Ge4 Mo1 Ni2 Si4 W1 (space group No. 21) / r2SCAN / density 7.913 g/cm3 / average nearest-neighbor distance ⟨dNN⟩ 2.578 angstrom / a-axis lattice constant 8.096 angstrom / b 9.303 angstrom / c 4.458 angstrom / ⟨dNN⟩ (Ni site, 14-fold coordination) 2.826 angstrom
Ba1 O3 P1 (space group No. 225) / HSE06 / density 6.106 g/cm3 / average nearest-neighbor distance ⟨dNN⟩ 2.001 angstrom / a-axis lattice constant 7.778 angstrom / ⟨dNN⟩ (P site, 6-fold coordination) 1.945 angstrom
Hg1 Mg2 O3 (space group No. 129) / r2SCAN / density 7.165 g/cm3 / average nearest-neighbor distance ⟨dNN⟩ 2.094 angstrom / a-axis lattice constant 3.147 angstrom / c 13.91 angstrom / ⟨dNN⟩ (Hg site, 6-fold coordination) 2.433 angstrom
Ga5AgS8 (space group F-43m) / r2SCAN / density 4.389 g/cm3 / average nearest-neighbor distance ⟨dNN⟩ 2.377 angstrom / a-axis lattice constant 10.26 angstrom / average distance from the Ga site to the atoms in its nearest-neighbour shell 2.457 angstrom
Rh2ZnGe (space group Fm-3m) / r2SCAN / density 10.60 g/cm3 / average nearest-neighbor distance ⟨dNN⟩ 2.596 angstrom / a-axis lattice constant 5.996 angstrom / ⟨dNN⟩ (Rh site, 8-fold coordination) 2.596 angstrom
Ga1 Nb2 Ta1 (space group No. 123) / r2SCAN / density 10.56 g/cm3 / average nearest-neighbor distance ⟨dNN⟩ 2.808 angstrom / a-axis lattice constant 3.389 angstrom / c 5.976 angstrom / ⟨dNN⟩ (Nb site, 14-fold coordination) 3.009 angstrom
Br2 I1 Li1 (space group No. 194) / r2SCAN / density 3.866 g/cm3 / average nearest-neighbor distance ⟨dNN⟩ 2.742 angstrom / a-axis lattice constant 4.224 angstrom / c 16.32 angstrom / ⟨dNN⟩ (Li site, 6-fold coordination) 2.790 angstrom
ScHf2N3 (space group Immm) / r2SCAN / density 10.71 g/cm3 / average nearest-neighbor distance ⟨dNN⟩ 2.248 angstrom / a-axis lattice constant 3.190 angstrom / b 4.506 angstrom / c 9.580 angstrom / ⟨dNN⟩ (Hf site, 6-fold coordination) 2.253 angstrom
Sr2AlNbO6 (space group Fm-3m), -1% biaxial strain in the (001) plane / r2SCAN / density 5.566 g/cm3 / average nearest-neighbor distance ⟨dNN⟩ 2.072 angstrom / d_min(O–first shell) 1.886 angstrom / longest center-to-vertex distance in the O coordination polyhedron 1.991 angstrom / out-of-plane strain normal to (001) 0.758 %
Bi2 In1 S4 Tl1 (space group No. 166), 2 + 2 superlattice / r2SCAN / density 6.713 g/cm3 / average nearest-neighbor distance ⟨dNN⟩ 2.926 angstrom / a-axis lattice constant 4.118 angstrom / c 87.45 angstrom / average distance between Tl and its 6 nearest neighbours 3.205 angstrom / average distance between In and its 6 nearest neighbours 3.095 angstrom
Cd3 Hg1 S3 Te1 (space group No. 160) / HSE06 / density 5.677 g/cm3 / average nearest-neighbor distance ⟨dNN⟩ 2.598 angstrom / a-axis lattice constant 8.580 angstrom / c 10.48 angstrom / ⟨dNN⟩ (Hg site, 4-fold coordination) 2.642 angstrom
Ag2 K2 Se4 Zr1 (space group No. 12) / r2SCAN / density 5.052 g/cm3 / average nearest-neighbor distance ⟨dNN⟩ 2.797 angstrom / a-axis lattice constant 15.31 angstrom / b 4.086 angstrom / c 7.883 angstrom / angle between the a and c axes of the conventional cell 110.9 degrees